Calculated properties

Task: estimate the r²SCAN result for a Hf monovacancy in ordered Hf₀.₅Zr₀.₅O₂ (space group Pc) (ordered alloy) (remark: the host may rearrange around v_Hf(-1); v_Hf can rearrange into a lower defect).
Answer: (-2/-1) CTL above the VBM 1.12 eV

Task: estimate the r2SCAN+rVV10 with HSE06 band edges result for Ni on Mg's site in MgCdTe2 (space group P3m1).
Answer: (0/+1) CTL above the VBM 0.12 eV, (0/+1) CTL below the CBM 2.10 eV, (-1/0) CTL above the VBM 1.48 eV and (-1/0) CTL below the CBM 0.75 eV

Q: What does r2SCAN with HSE06 band edges give for a Ca self-interstitial in Ca₄SiN₄ (space group P2₁/c) (remark: further charges may be stable)?
A: The (+1/+2) CTL above the VBM is 2.33 eV, the (+1/+2) CTL below the CBM is 0.13 eV, the (0/+1) CTL above the VBM is 2.43 eV and the (0/+1) CTL below the CBM is 0.03 eV.

Q: What does r2SCAN with HSE06 band edges give for an O monovacancy in orthorhombic La₂TiO₅ (4c site (0.26, 0.25, 0.38)) (remark: further charges may be stable)?
A: The (+1/+2) CTL above the VBM is 4.04 eV, the (+1/+2) CTL below the CBM is 1.08 eV, the (0/+1) CTL above the VBM is 4.04 eV and the (0/+1) CTL below the CBM is 1.08 eV.

Task: estimate the r2SCAN with HSE06 band edges result for a Pr substitutional on Zn in trirutile ZnSb₂O₆ (remark: 4f levels left out).
Answer: (0/+1) CTL above the VBM 2.74 eV and (0/+1) CTL below the CBM 0.02 eV

Task: estimate the PBE0 result for the Mg-H pair (Mg_Hf–Hᵢ) in monoclinic HfO₂ (space group P2₁/c).
Answer: (-3/-1) CTL above the VBM 5.11 eV

Q: What does HSE give for a Ni substitutional on Mg in MgHgCd₂S₄ (space group I4̄2m)?
A: The (0/+1) CTL above the VBM is 0.16 eV and the (0/+1) CTL below the CBM is 2.06 eV.

Q: What does r2SCAN with HSE06 band edges give for S on the N site in Sr(SCN)₂ (space group C2/c)?
A: The (-3/-2) CTL above the VBM is 4.90 eV and the (-3/-2) CTL below the CBM is 0.11 eV.

Q: What does HSE give for an O self-interstitial in CaSnO₃ (space group R3̄) (remark: further charges may be stable)?
A: The (-2/0) CTL above the VBM is 3.42 eV and the (-2/0) CTL below the CBM is 1.38 eV.

Task: estimate the r2SCAN with HSE06 band edges result for a F substitutional on S in CuAu-ordered CuAlS₂.
Answer: (-1/+1) CTL above the VBM 1.71 eV and (-1/+1) CTL below the CBM 1.04 eV

Q: What does r2SCAN+rVV10 with HSE06 band edges give for F on Se's site in Y2MgSe4 (space group Fd-3m)?
A: The (0/+1) CTL above the VBM is 2.13 eV and the (0/+1) CTL below the CBM is 0.04 eV.

Task: estimate the r2SCAN with HSE06 band edges result for a Cl substitutional on F in PbCl2-type BaF₂ (4c site (0.47, 0.25, 0.83)).
Answer: (0/+2) CTL above the VBM 1.47 eV and (0/+2) CTL below the CBM 7.65 eV

Task: estimate the HSE result for a Cl substitutional on O in scheelite-type CaMoO₄ (remark: further charges may be stable).
Answer: (0/+1) CTL above the VBM 3.16 eV and (0/+1) CTL below the CBM 1.90 eV

Task: estimate the HSE result for a F substitutional on S in olivine-type Mg₂GeS₄ (on the 8d position, fractional coordinates 0.17, 0.52, 0.25) (remark: further charges may be stable).
Answer: (-1/+1) CTL above the VBM 2.06 eV and (-1/+1) CTL below the CBM 1.44 eV

Task: estimate the r2SCAN with HSE06 band edges result for an Er substitutional on Ga in ordered Ga₀.₁₂₅Al₀.₈₇₅N (space group Cm) (remark: 4f levels left out).
Answer: (0/+1) CTL above the VBM 0.41 eV and (0/+1) CTL below the CBM 4.81 eV

Q: What does HSE give for P on S's site in MgS (space group R3m) (site 3a at 0 0 0.31)?
A: The (+2/+3) CTL above the VBM is 0.60 eV, the (+2/+3) CTL below the CBM is 3.93 eV, the (+1/+2) CTL above the VBM is 0.86 eV, the (+1/+2) CTL below the CBM is 3.67 eV, the (0/+1) CTL above the VBM is 1.40 eV and the (0/+1) CTL below the CBM is 3.13 eV.

Task: estimate the r2SCAN+rVV10 with HSE06 band edges result for a Br substitutional on S in PtS₂ (space group R3̄m).
Answer: (0/+1) CTL above the VBM 1.17 eV and (0/+1) CTL below the CBM 0.59 eV

Q: What does r2SCAN with HSE06 band edges give for an Al substitutional on Ge in BaGeTeO₆ (space group P312) (remark: further charges may be stable)?
A: The (-1/0) CTL above the VBM is 1.92 eV and the (-1/0) CTL below the CBM is 3.11 eV.

Q: What does r2SCAN with HSE06 band edges give for a Sm substitutional on Zn in ordered Mg₀.₂₅Zn₀.₇₅Se (space group P4̄3m) (remark: 4f levels left out)?
A: The (0/+1) CTL above the VBM is 2.61 eV and the (0/+1) CTL below the CBM is 0.03 eV.

Q: What does HSE give for As on Ge's site next to Si on Ge's site in rutile GeO2 (space group P42/mnm)?
A: The (-1/+1) CTL above the VBM is 3.51 eV and the (-1/+1) CTL below the CBM is 0.23 eV.

Task: estimate the r2SCAN with HSE06 band edges result for a substitutional Si dopant in gamma-B (Wyckoff position 4g (0.33, 0.98, 0)) (remark: further charges may be stable).
Answer: (0/+1) CTL above the VBM 2.17 eV and (0/+1) CTL below the CBM 0.04 eV

Task: estimate the HSE result for interstitial Au in Si2ON2 (space group Cmc21) (remark: further charges may be stable).
Answer: (0/+1) CTL above the VBM 3.68 eV, (0/+1) CTL below the CBM 2.90 eV, (-1/0) CTL above the VBM 4.07 eV and (-1/0) CTL below the CBM 2.51 eV

Q: What does HSE give for F on S's site in Ba2HfSe2S2 (space group I4/mmm)?
A: The (0/+1) CTL above the VBM is 1.41 eV and the (0/+1) CTL below the CBM is 0.00 eV.

Task: estimate the r2SCAN with HSE06 band edges result for an O monovacancy in ZnC₂O₄ (space group P2₁/c) (on the 4e position, fractional coordinates 0.36, 0.71, 0.64) (remark: further charges may be stable).
Answer: (0/+2) CTL above the VBM 1.98 eV, (0/+2) CTL below the CBM 3.20 eV, (-1/0) CTL above the VBM 4.05 eV, (-1/0) CTL below the CBM 1.13 eV, (-2/-1) CTL above the VBM 4.46 eV and (-2/-1) CTL below the CBM 0.72 eV